DFT results

Calculations on monoclinic Bi2Sb2SeTe5 (space group Pm, #6) with TPSS yield a hole mass (harmonic mean over directions) of 0.263 m_e. When Al0.5In0.5N (alloy, wurtzite, P63mc) is measured, the optical gap is 2.56 eV (film, sputtered on sapphire, degenerate n-type 10^20-10^21 cm-3, Burstein-Moss shifted). Calculations on trigonal indium aluminum nitride InAlN2 (space group P3m1, #156) with PBEsol+D3 yield a theoretical smallest direct gap of 0.368 eV. With DFT-PBE, we obtain for CuPt-ordered GaAlAs2 (space group R3m, #160) (+3% uniaxial strain along [1-100], other dimensions held) a theoretical smallest direct gap of 0.388 eV. With DFT-PBEsol, we obtain for monoclinic CoAl7 intermetallic (space group P2/m, #10) (-1.5% biaxial strain in the (001) plane) a longest distance from Al to its first shell of neighbours of 2.983 Å and a strain normal to the (001) plane of 1.599 %. With HSEsol, we obtain for cubic SnSi3Ge4 (space group P-43m, #215) a theoretical smallest direct gap of 0.782 eV. With HSE06@PBE, we obtain for a sheet of Sn3S4Se2 (+1.5% uniaxial strain in its plane, at right angles to a shortest lattice vector) an ionization potential of 6.60 eV. Calculations on PrOCl (space group P4/nmm) (-1.5% biaxial strain in the (001) plane) with DFT (LDA) yield a magnetic moment of 0.67 μB/atom. With DFT-PBEsol, we obtain for tetragonal barium strontium ruthenium oxide BaSr2Ru3O9 (space group P4/mmm, #123) (+1% biaxial strain in the (100) plane, other dimensions held) a mean distance to the nearest neighbour of 2.133 Å, a shortest distance from Sr to its first shell of neighbours of 2.749 Å and a longest distance from Sr to its first shell of neighbours of 2.797 Å.